Crystal & Case & Theory & Remark & Estimated outward translational energy of the desorbed N atom after a recoil of 11.41 eV [eV] & Estimated outward translational energy of the desorbed N atom after a recoil of 12.43 eV [eV] \\
\hline
initially bare cubic TaN(100), then modified (N replaced by O: 5.2 per nm²) & recoil ejection of N from the surface, PKA: N with 4 N–Ta bonds to the surface, depth from topmost atom: 2.38 Å, direction: outward normal, cell: 0.77 nm², temperature: 0 K & r2SCAN molecular dynamics & not checked against measurements; r2SCAN probably overstates the slab's magnetism & 0.67 & 1.71 \\